Q: What does r²SCAN+rVV10 give for the band of the Mo-O stretch of O bonded to Hf and Mo (the lower in wavenumber of 2 such; one mode per cell) at the reacting site after the step MoO2Cl2 → MoO2Cl* + Cl* on clean (-111) surface of HfO2 in the monoclinic phase (1.3 nm² cell) (remark: such values missed their lab check in r2SCAN+rVV10; the product may have lower forms)?
A: The wave number (harmonic) is 843 cm^-1.

Q: What does r2SCAN meta-GGA give for C on Si's site next to Mg on Si's site in α-quartz SiO2 (space group P3221) (charge -2, C1 symmetry, local vibrational mode: the 4th highest of 4, in a phonon gap) (remark: its lab check passed, but had no case like this; may lie within the host's longitudinal optical band)?
A: The wave number within the harmonic approximation is 890 cm^-1.

Task: estimate the r²SCAN+rVV10 result for a loss peak (mostly the O-H stretch of hydrogen-bonded OH bonded to Si) in the infrared difference spectrum (after less before, reacting groups only, field normal to the surface, 20 cm-1 line width) of the step O-H* + SiMe3(NMe2) → O-SiMe3* + HNMe2 on 4H-SiC(0001), with one OH on each top Si atom (1.0 nm² cell) (remark: an idealized termination; the product may have lower forms).
Answer: wave number (harmonic) 3647 cm^-1

Task: estimate the GGA-PBEsol result for the band of the Si-O stretch of OH bonded to Si (one mode per cell) at the reacting site before the step O-H* + MoO2Cl2 → O-MoO2Cl* + HCl on Si(100)-2×1 saturated with one OH and one H per dimer (OH groups aligned on one side of the row) (1.2 nm² cell).
Answer: wave number (harmonic) 789 cm^-1

Task: estimate the r²SCAN+rVV10 result for a gain peak (mostly the antisymmetric deformation of CH3 bonded to Si; the higher in wavenumber of 2 such) in the infrared difference spectrum (after less before, reacting groups only, field normal to the surface, 20 cm-1 line width) of the step O-H* + SiMe3Cl → O-SiMe3* + HCl on hydroxylated α-Al2O3(0001) with a bridging OH density of 15.3 nm⁻² (1.4 nm² cell) (remark: such values missed their lab check in r2SCAN+rVV10; the product may have lower forms).
Answer: wave number (harmonic) 1487 cm^-1

Task: estimate the rev-vdW-DF2 result for the band of the scissor of NH2 bonded to Si (2 modes per cell) at the reacting site before the step N-H* + SiMe2(NMe2)2 → N-SiMe(NMe2)2* + CH4 on β-Si3N4(0001) with 6.0 NH2 and 6.0 NH per nm² (1.5 nm² cell) (remark: such values missed their lab check in r2SCAN+rVV10).
Answer: intensity-weighted mean harmonic frequency 1480 cm^-1

Task: estimate the GGA-PBEsol result for the band of the rock of CH3 bonded to C (mixed with the rock of CH2 bonded to C and N; the 3rd highest in wavenumber of 4 such; one mode per cell) at the reacting site after the step Ge-H* + Hf(NEtMe)4 → Ge-Hf(NEtMe)3* + HNEtMe on Ge(100)-(2×1)-H phase with all dimers doubly occupied as H–Ge–Ge–H (1.3 nm² cell) (remark: the product may have lower forms).
Answer: wave number (harmonic) 762 cm^-1

Q: What does r2SCAN meta-GGA give for the N_O-N_O complex in ZnGaInO4 (space group P2/m) (Ga and Zn ordered in rows, charge +2, C1 symmetry, local vibrational mode: the only one, mainly a stretch of N-N) (remark: its lab check passed, but had no case like this; the ground state's spin is unsure)?
A: The wave number within the harmonic approximation is 1348 cm^-1 and the harmonic vibrational wavenumber after double ¹⁴N → ¹⁵N substitution of the defect's two N atoms is 1303 cm^-1.

Task: estimate the HSE06 at r²SCAN's lattice result for the Li_Zn-H_i complex in zincite (ZnO) (charge 0, C3v symmetry, local vibrational mode: the 2nd highest of 5, a bend or wag of H across its bond to O, 2-fold degenerate).
Answer: wave number within the harmonic approximation 717 cm^-1

Q: What does rev-vdW-DF2 give for the band of the C-H stretch of CH3 bonded to N (mixed with the antisymmetric C-H stretch of CH3 bonded to N; the 2nd highest in wavenumber of 3 such; one mode per cell) at the reacting site after the step N-H* + Hf(NMe2)4 → N-Hf(NMe2)3* + HNMe2 on NH2/H-terminated AlN(10-10) (one NH2 on each surface Al, one H on each surface N) (0.9 nm² cell) (remark: the product may have lower forms)?
A: The wave number (harmonic) is 2868 cm^-1.

Q: What does RPBE at r²SCAN's lattice give for the Mg_Ga-Sc_Ga complex in hexagonal GaN (charge -1, Cs symmetry, local vibrational mode: the 3rd highest of 3, in a phonon gap) (remark: its lab check passed, but had no case like this)?
A: The wave number within the harmonic approximation is 361 cm^-1.

Task: estimate the PBEsol at r²SCAN's lattice result for C_O in rutile SnO2 (space group P42/mnm) (charge +2, C1 symmetry, local vibrational mode: the 3rd highest of 3, mainly a stretch of Sn-C) (remark: its lab check passed, but had no case like this; may lie within the host's longitudinal optical band).
Answer: wave number within the harmonic approximation 764 cm^-1

Q: What does ωB97X-D3(BJ) give for gaseous CuCl(CO)⁺ (doublet, cation of: carbonylchlorocopper)?
A: The ω_harm (mode 1 of 6, numbered by increasing wavenumber) is 48 cm^-1, the ω_harm (mode 2 of 6, numbered by increasing wavenumber) is 290 cm^-1, the ω_harm (mode 3 of 6, numbered by increasing wavenumber) is 290 cm^-1, the ω_harm (mode 4 of 6, numbered by increasing wavenumber) is 304 cm^-1, the ω_harm (mode 5 of 6, numbered by increasing wavenumber) is 359 cm^-1 and the ω_harm (mode 6 of 6, numbered by increasing wavenumber) is 2362 cm^-1.

Task: estimate the r2SCAN meta-GGA result for H_i in ZrHfO4 (space group Pc) (polar orthorhombic phase, Hf and Zr in alternate (001) planes, charge +1, C1 symmetry, local vibrational mode: the 2nd highest of 3, a bend or wag of H across its bond to O).
Answer: wave number within the harmonic approximation 967 cm^-1 and harmonic wavenumber after ¹⁶O → ¹⁸O isotopic substitution of one oxygen atom 0.97 Å from the defect's hydrogen 965 cm^-1

Q: What does ωB97X-D3(BJ) give for gaseous Ga(OH) (name: hydroxogallium)?
A: The ω_harm (mode 1 of 3, numbered by increasing wavenumber) is 445 cm^-1, the ω_harm (mode 2 of 3, numbered by increasing wavenumber) is 647 cm^-1 and the ω_harm (mode 3 of 3, numbered by increasing wavenumber) is 3924 cm^-1.